First-principles data

Q: What does DFT-PBE give for NiAs-type NiS?
A: The formation energy per atom is -0.33 eV atom⁻¹.
Experiment gives it a formation enthalpy of -92.8 kJ/mol (NiAs type, 298 K).